HSE06 hybrid DFT predicts that ZnHgIn2F10 (P-1) has a maximum zone-centre vibrational frequency of the computational cell of 551.9 cm-1.

SevenNet-l3i5 (machine-learned potential) predicts that chalcopyrite MgSiSb2 has a maximum zone-centre vibrational frequency of the computational cell of 297.8 cm-1.

DFT (PBEsol) gives K2LiInCl6 (P-3m1, trigonal) a maximum zone-centre vibrational frequency of the computational cell of 346.7 cm-1.

EAM (force field) gives Ti3Co2Ag (P4/mmm) (remark: doubtful: it relaxed to a cell whose proportions differ from the given one's by over 8%) a maximum zone-centre vibrational frequency of the computational cell of 310.8 cm-1.

PET-OMat-S+D3(BJ) (machine-learned potential) gives Ga4AsP3 (Amm2, orthorhombic) a maximum zone-centre vibrational frequency of the computational cell of 385.5 cm-1 and an E_mix (ref. GaAs and GaP, both P42/mnm) of 6.085 meV per atom.

HSE06 hybrid DFT gives Sr2ZnBi2 (Cmc21, orthorhombic) a maximum zone-centre vibrational frequency of the computational cell of 150.7 cm-1.

HSE06 hybrid DFT gives Rb2AgNbO4 (I-4, tetragonal) a maximum zone-centre vibrational frequency of the computational cell of 827.1 cm-1.

SevenNet-0 (machine-learned potential) gives Cu2GaBO4 (I-4, tetragonal) a maximum zone-centre vibrational frequency of the computational cell of 787.1 cm-1.

MACE-MPA-0 (machine-learned potential) predicts that SrCu3Ag2 (Imm2, orthorhombic) has a maximum zone-centre vibrational frequency of the computational cell of 210.6 cm-1 and an E_mix (ref. SrAg5 and SrCu5, both F-43m) of 63.87 meV per atom.

DFT (PBEsol) gives Be2Hg4Te5Se (Cm) a maximum zone-centre vibrational frequency of the computational cell of 472.3 cm-1 and an E_mix (ref. BeHg2Te3 and BeHg2Se3, both Cmc21) of 0.621 meV per atom.

DFT (PBEsol) gives MgZn4S3Te2 (Cm) a maximum zone-centre vibrational frequency of the computational cell of 343.7 cm-1.

HSE06 hybrid DFT predicts that orthorhombic perovskite CdTiO3 (Pnma, orthorhombic) has a maximum zone-centre vibrational frequency of the computational cell of 800.6 cm-1.

r2SCAN+D3(BJ) gives KLiTa2O6 (Fm-3m, cubic) a maximum zone-centre vibrational frequency of the computational cell of 976.0 cm-1.

DFT (PBEsol) gives OsFeP4 (P2/m, monoclinic) a maximum zone-centre vibrational frequency of the computational cell of 513.3 cm-1.

r2SCAN meta-GGA gives In4S2TeSe3 (P1, triclinic) a maximum zone-centre vibrational frequency of the computational cell of 342.1 cm-1 and an E_mix (ref. In2STe2 and In2SSe2, both Imm2) of 5.436 meV per atom.

r2SCAN meta-GGA gives YInS3 (R3c) a maximum zone-centre vibrational frequency of the computational cell of 325.4 cm-1.

r2SCAN meta-GGA gives Sr9PN5 (Cm, monoclinic) a maximum zone-centre vibrational frequency of the computational cell of 470.1 cm-1 and an E_mix (ref. Sr3N2 and Sr3P2, both C2/m) of 30.18 meV per atom.

optB86b-vdW predicts that Y4AsN3 (Pm-3m, cubic) has a maximum zone-centre vibrational frequency of the computational cell of 346.9 cm-1.

PET-OMat-S (machine-learned potential) predicts that rock-salt HgSe (Fm-3m) has a maximum zone-centre vibrational frequency of the computational cell of 136.4 cm-1.

r2SCAN meta-GGA predicts that MgZnTe2 (Pmn21, orthorhombic) has a maximum zone-centre vibrational frequency of the computational cell of 269.0 cm-1.

PET-OMat-S (machine-learned potential) predicts that eta-Mn3N2 (I4/mmm) (+1.5% biaxial strain in the (001) plane) has a maximum zone-centre vibrational frequency of the computational cell of 561.4 cm-1, a total energy per atom referenced to zero strain of 4.614 meV per atom and a mean in-plane stress (negative in compression) of 4.634 GPa.

r2SCAN meta-GGA predicts that SrCuAgTe2 (I-4m2, tetragonal) has a maximum zone-centre vibrational frequency of the computational cell of 149.2 cm-1 and an E_mix (ref. SrAg2Te2 and SrCu2Te2, both I4/mmm) of 39.16 meV per atom.

rVV10 gives RuAlCl6 (R-3m, rhombohedral) (+2% [0001] uniaxial strain) (remark: not the ground state; doubtful: the run may have ended in a false, metastable or unconverged electronic or spin state) a maximum zone-centre vibrational frequency of the computational cell of 450.2 cm-1.

DFT (PBEsol) gives Cs2H2SeS (Pm, monoclinic) a maximum zone-centre vibrational frequency of the computational cell of 2567 cm-1 and an E_mix (ref. CsHS and CsHSe, both P21/m) of 2.856 meV per atom.